Computed values

monoclinic ordered Mo0.25W0.75O3 (No. 6), ε_biax = +0.8% in the (001) plane by SCAN0 -> calculated electronic band gap 3.33 eV
hexagonal BNi2Rh3Ti3 (No. 189) by HSE -> formation energy from the elements -0.85 eV per atom
trigonal CsO8S2Sc (No. 164) by r²SCAN -> lowest optical-branch frequency at the BZ center (negative for an imaginary mode) -80.85 cm⁻¹, ε∞ (isotropic average) 2.485, directionally averaged long-wavelength refractive index 1.576, birefringence n∥ − n⊥ relative to the optic axis -0.038 [observed: CsO8S2Sc (trigonal, anhydrous alum type, P321): refractive index = 1.56 (single crystal, at 589 nm, in the basal plane)]
monoclinic AlBiSe (No. 11), [010] axis strained uniaxially by +2.4% by HSE06+D3(BJ) -> calculated direct band gap 1.086 eV, ΔE vs. the undeformed cell 3.219 meV atom⁻¹, uniaxial stress (tension positive) 1.540 GPa
AlN2Ti3 MAX phase, using the Ti3GaN2 cell parameters by r²SCAN -> DOS within ~0.4 eV of EF 0.430 states/eV per atom
tetragonal PtRuW2 (No. 123) by HSE -> atomic volume 14.8 Å³ per atom
tetragonal Al3Au5 (No. 123) by PET-OMat-S (machine-learned potential) -> Voigt–Reuss–Hill shear modulus 15.03 GPa, Young's modulus E in the Hill approximation 43.37 GPa, elastic constant C11 137.3 GPa, elastic constant C12 128.3 GPa, elastic constant C13 119.2 GPa, elastic constant C33 135.0 GPa
rhombohedral Al2In5P7 (No. 160) by GGA-PBEsol -> transverse elastic wave velocity in the polycrystal 2.898 km/s, Debye temperature derived from elastic moduli 334.1 K
trigonal PtSe8Ti3 (No. 164), using the Hf3PtSe8 cell parameters by HSE06+D3(BJ) (remark: doubtful: the gap is so narrow that the bands may be crossed or inverted) -> calculated direct band gap 0.358 eV
trigonal ordered Mg0.5Zn0.5Se (No. 156), at a pressure of 4.5 GPa by GGA-PBEsol -> atomic volume 22.6 Å³ per atom
rhombohedral S2Sb2Se (No. 166), at a pressure of 3 GPa by optPBE-vdW -> lowest optical-branch frequency at the BZ center (negative for an imaginary mode) 59.23 cm⁻¹
tetragonal BeMnO4Zn2 (No. 121), [110] axis strained uniaxially by -2.4% by CAM-B3LYP -> lowest optical-branch frequency at the BZ center (negative for an imaginary mode) 158.9 cm⁻¹